At the PET-MAD-S 1.6 (machine-learned potential) level, GaB4N4Sb [Imm2] (remark: doubtful: it relaxed to a cell whose proportions differ from the given one's by over 8%) shows a lowest optical phonon at the zone centre (negative if imaginary) of 18.71 cm⁻¹. According to MACE-MPA-0 (machine-learned potential), HfZn3 [Pm-3m] has a lowest optical phonon at the zone centre (negative if imaginary) of 105.3 cm⁻¹. According to DD-r2SCANH+SOC, ordered ZnS0.75Se0.25 [P-4m2] (external pressure of 16 GPa) has a computed band gap of 3.98 eV. At the PET-MAD-S 1.6 (machine-learned potential) level, Au2ZnGeTe4 [I-42m] shows a volume of 30.0 Å³ per atom. According to PBEsol, Cs2HgIBr3 [Immm] (remark: without LO-TO splitting) has a highest zone-center phonon frequency of 133 cm⁻¹. At the r2SCAN level, ScAu2Sn [I4/mmm] shows a formation energy of -0.58 eV per atom. At the LDA level, TiMnRhGe [F-43m] (remark: without LO-TO splitting) shows a highest zone-center phonon frequency of 261 cm⁻¹. At the PET-OMat-S (machine-learned potential) level, CrHfAs2 [P-3m1] (+2% biaxial strain in the (0001) plane) shows a highest zone-centre vibration of the computed cell of 230.0 cm⁻¹, an energy relative to the unstrained cell of 5.679 meV/atom and a mean in-plane stress, positive in tension of 2.056 GPa. According to HSEsol, MoTi [Pm-3m] has a computed band gap of 0.00 eV. At the PET-MAD-S 1.6 (machine-learned potential) level, Ga2Al3P2N3 [R3m] shows a bulk modulus of 124 GPa. At the HSE06 level, NaGaSTe [Cc] (using the AgGaSTe cell parameters) shows a computed smallest direct gap of 3.091 eV. At the HSE06 level, CuInBi [P63mc] shows a formation energy of 0.07 eV per atom.